GGA-PBEsol gives a neutral missing Se atom (next to 1 Cd and 5 Sn) in CdSe₅Sn₄ (space group I4, #79) (30-atom cell) a mean outward shift of the defect site's first shell of neighbours of -0.282 Å and a largest shift of a host atom of 1.644 Å.
PET-OMat-S (machine-learned potential) predicts that CoNi₂Pd (space group I-4m2, #119) has a formation energy of 0.0 eV/atom.
r²SCAN predicts that the (110) surface of In2GaAs3 (space group C2221) (17.0 Å film) (remark: doubtful: it includes the strain energy of another functional's geometry) has a surface energy of 0.9 J/m2.
LDA predicts that a Si substitutional on N (6-fold site) in BaHfN₂ (space group P4/nmm, #129) (1 in 16) (remark: doubtful: the moment doesn't fit the electron count, so bands are partly filled on this k-mesh) has a net spin moment of the cell of 0.556 μB and a largest spin moment on one atom of 0.103 μB.
GGA-PBEsol gives La6SbAs5 (space group C2/m) a mean distance from As to its 6 nearest neighbours of 3.069 Å.
HSE12s gives CaRu₃Ta₂ (space group P4/mmm, #123) a volume of 17 Å³/atom.
optB88-vdW predicts that a (1 0 0) slab of GeRu₂SiY (space group I4mm, #107) (4.2 Å film) has a work function of 4.6 eV.
r²SCAN predicts that a (0001) slab of Au₂Bi₃ (space group P6₃/mmc, #194) (20.0 Å film) has a mean distance to the nearest neighbour of 2.950 Å, a distance between the film's outermost nuclei of 18.34 Å and a shortest distance between two atoms of 2.851 Å.
HSE06 predicts that a (1 0 0) slab of ordered Si₀.₅Sn₀.₅ (space group Pmna, #53) (6.3 Å film, hydrogen-capped) has an electron affinity of 3.4 eV.
r2SCAN+rVV10 predicts that a neutral missing Pd atom in PdSe₆Ta₂ (space group C2/m, #12) (45-atom cell) has a density of states within about 0.4 eV of the Fermi level of 0.246 states/eV per atom.
HSE06 gives a (0 0 1) slab of NbW (space group P4/nmm, #129) (6.5 Å film) a calculated band gap of 0.0 eV.
LDA predicts that the (001) surface of CuSn2 (space group Pnma) (11.7 Å film) has a work function of 4.7 eV.
PET-OMat-S (machine-learned potential) gives a Cs substitutional on Rb (next to 3 Bi and 6 K) in BiK₄Rb₂Sb (space group P-6m2, #187) (1 in 6) a substitution energy of 0.1 eV.
HSE12s gives a Sc substitutional on Hf in GeHf₂ (space group I4/mcm, #140) (1 in 16) a density of states within about 0.4 eV of the Fermi level of 0.362 states/eV per atom.
HSE06 predicts that Ba₂HfO₈Pb₄ (space group I4/mmm, #139) has a formation energy of -1.9 eV/atom.
LDA predicts that a S substitutional on F (site 1 of 2) in Ba₂CdF₂Se₂ (space group P-4m2, #115) (1 in 8) has a calculated widest gap near the Fermi level of 1.422 eV and a calculated gap between filled and empty levels of 0.000 eV.